Within r2SCAN-D4//ωB97X-D3(BJ), dissociative electron ionisation of an isolated HfCl2Br2 molecule into HfCl2Br⁺, atomic bromine and 2 outgoing electrons (remark: not checked against measurements) is found to have a 0 K thermochemical threshold energy of 12.28 eV. Within r2SCAN+rVV10 on rescaled r2SCAN geometries, C trapped at a vacancy in Pd (Fm-3m) (C next to 5 Pd, including the vacancy's formation, C taken from CH4 with release of H2) (remark: not checked against measurements; run without spin, though r2SCAN would give the crystal moments; a site further from the vacancy may bind it more) is found to have a solution energy without ZPE correction of 2.94 eV and an energy of solution corrected for zero-point vibrations using r2SCAN frequencies of 2.38 eV. LiPd (#187) was studied in LAK (remark: not checked against measurements), where its product of bulk resistivity and electron mean free path for current along a, with constant mean free path equals 9.38 ×10⁻¹⁶ Ω m², its ρ₀λ product along c (constant mean free path approximation) equals 30.9 ×10⁻¹⁶ Ω m² and its direction-averaged ρ₀λ product (constant mean free path approximation) equals 12.2 ×10⁻¹⁶ Ω m². Within r2SCAN ΔSCF on r2SCAN+rVV10 geometries, a C atom (in C2H7InNO; bonded to 3 H and N; one of 2 alike) of the adsorbed product of the step O-In(NMe2)2* + H2O → O-In(NMe2)(OH)* + HNMe2 (earlier: In(NMe2)3 monomer binds at O-H and loses NMe2 as HNMe2) on non-crystalline InGaZnO4 carrying 6.9 OH per nm² of surface (adsorbed at an areal density of 0.86/nm²) (remark: its lab check passed, but had no case like this; one small patch, and a learned potential made the glass; the surface is metastable, as it has a lower form; the product may have lower forms) is found to have a C 1s binding energy (referenced to the vacuum level of the adsorbate-free surface, calibrated to one measured line) of 290.75 eV.